P diffusion along the Σ9 (221)[1-10] STGB in fcc Rh by RPBE (remark: the same calculation in r2SCAN missed its lab check) → energy of substitutional P above the most favourable P configuration there 0.54 eV, relative energy of the substitutional P–vacancy pair on Rh sites, referenced to the most stable P state there 1.45 eV, energy difference between the P interstitial or interstitialcy and the most stable state of P there 0.00 eV
YAl3N4 (Cm), argon interstitial, ordered phase of the alloy by DD-RSH-CAM (remark: the guest may have taken a host atom's site; this charge state isn't settled) → Ar–Al nearest-neighbour bond length for charge +3 2.75 Å, Ar–Al nearest-neighbour bond length for charge -2 2.55 Å
clean GaAs(110), reaction In(CH3)3(g) → In(CH3)2* + CH3* (dissociative adsorption; In(CH3)2 goes to the As atom and CH3 to the Ga atom) at two bonded surface atoms (bare Ga and bare As), 1.35 nm² cell by ωB97M-V//r2SCAN+rVV10 (remark: not checked against measurements) → E_ads before reaction (negative = bound) -1.11 eV, reaction energy relative to the separated reactants -1.85 eV
gaseous Zr(NCO)(NMe2)3, name: tris(dimethylamido)(isocyanato)zirconium by ωB97M-V//ωB97X-D3(BJ) → N 2p contribution to the orbital from which the electron is removed in vertical ionisation 68 %, H 1s contribution to the orbital from which the electron is removed in vertical ionisation 17 %, Zr 4d contribution to the orbital from which the electron is removed in vertical ionisation 9 %, r.m.s. radius of the orbital that loses an electron on vertical ionisation 1.6 Å